When Sr2CaIrSe6 (space group #14) is calculated with DFT (PBEsol), the density of states N(E) averaged over approximately EF ± 0.4 eV is 0.398 states/eV per atom.
We ran HSEsol on BaGe6 (space group #63) and found that its density of states N(E) averaged over approximately EF ± 0.4 eV is 0.223 states/eV per atom.
When MnGaSn (space group #139) (ferromagnetic (110) planes stacked antiferromagnetically) is calculated with optB86b-vdW, the density of states N(E) averaged over approximately EF ± 0.4 eV is 0.729 states/eV per atom and the largest on-site spin moment is 2.099 μB.
When MoNb2WSe8 (space group #25) is calculated with rVV10, the density of states N(E) averaged over approximately EF ± 0.4 eV is 0.567 states/eV per atom, the Hill-averaged shear modulus GH is 25.68 GPa, the E_Hill is 65.39 GPa and the νH is 0.273.
When Mn3PtPdNi7 (space group #47) (at 3 GPa) is calculated with SOGGA, the density of states N(E) averaged over approximately EF ± 0.4 eV is 1.094 states/eV per atom, the degree of spin polarisation around EF is 13.32 % and the largest on-site spin moment is 3.227 μB.
We ran r2SCAN+D3(BJ) on Sb3AsS3 (space group #166) and found that its density of states N(E) averaged over approximately EF ± 0.4 eV is 0.090 states/eV per atom.
When TaMoNiAl9 (space group R3) (at 20 GPa) is calculated with rMS-RPBEl, the density of states N(E) averaged over approximately EF ± 0.4 eV is 0.405 states/eV per atom.
We ran r2SCAN meta-GGA on LaZnHfAs3 (space group #11) (+2.4% [001] uniaxial strain, lateral dimensions fixed) and found that its density of states N(E) averaged over approximately EF ± 0.4 eV is 0.110 states/eV per atom, its strain energy is 4.711 meV atom⁻¹ and its uniaxial stress (+ tensile, − compressive) is 2.706 GPa.
We ran HSE06 hybrid DFT on WSi7C8 (space group #156) and found that its density of states N(E) averaged over approximately EF ± 0.4 eV is 0.090 states/eV per atom.
We ran optPBE-vdW on Sc8Pt4Cu2ZnCd (space group #10) (-2.4% (001) biaxial strain, out-of-plane dimension fixed) and found that its density of states N(E) averaged over approximately EF ± 0.4 eV is 0.662 states/eV per atom.
We ran r2SCAN meta-GGA on Pt5Ni2Ge4 (space group #156) and found that its density of states N(E) averaged over approximately EF ± 0.4 eV is 0.365 states/eV per atom.
When Ba2Ir3Pt (space group #166) is calculated with r2SCAN meta-GGA, the density of states N(E) averaged over approximately EF ± 0.4 eV is 0.750 states/eV per atom.